Computed values

Fe4LaSb12 (No. 204)
functional: DFT-r2SCAN
largest single-site spin moment (m_max): 0.551 μB

Cu3F12MnRb4 (No. 38)
functional: PBE+U
largest single-site spin moment (m_max): 4.550 μB